Cs2CdGeTe4 in #15, temperature: 300 by Boltzmann equation in PET-MAD, on a structure that the potential relaxed and DFT didn't -> phonon ⟨Γ/ω⟩ at 300 K (MLIP, BTE) 8.75 %